Calculated properties

crystal, symmetry, case, functional, remark, result, experiment
W6CoPtNi4, No. 38, under biaxial strain of -1.5% in the (100) plane, vdW-DF-cx, -, "near-Fermi-level density of states (DOS, window half-width ≈ 0.4 eV) 0.789 states/eV per atom", -
C10H8BrN3O2, P21/m, -, EV93, "doubtful: the k-points may have missed a band edge, or a crossing of bands", hole effective mass mh* harmonically averaged over directions 6.112 m_0, -
C14H16Cl2N2O6, No. 2, under an applied pressure of 1.5 GPa, GW (G0W0 from r2SCAN), -, calculated bandgap 3.95 eV, -
CsCl-type VRu, -, initially P4/mmm, MS2, -, calculated bandgap 0.00 eV, "band gap = 0 eV (CsCl type, a metal, no gap)"
Ni2AgCu5, No. 12, under biaxial strain of -2% in the (010) plane, PBEsol, -, total magnetic moment per atom 0.03 Bohr magnetons per atom, -
Pd2Pt2Si, Cmmm, -, r2SCAN, -, density 13.65 g/cc; mean nearest-neighbor separation 2.428 Å; lattice parameter a 3.891 Å; cell length b 9.982 Å; length of lattice vector c 3.952 Å; avg. NN distance at the Pt site (11 neighbors) 2.759 Å, -
BaZnSb2, P4/nmm, +0.8% biaxial strain in the (001) plane, rev-vdW-DF2, -, average volume per atom 31.2 Å3/atom, -
Ni2AgIn4, No. 166, -, HISS, -, calculated bandgap 0.00 eV, -